{"compound": "Al4Sb3As", "space_group": "P-43m", "system": "Co on Al's site", "method": "r²SCAN+rVV10 with HSE06 band edges", "no. of unpaired electrons for defect charge 0": 2, "no. of unpaired electrons for defect charge -1": 3}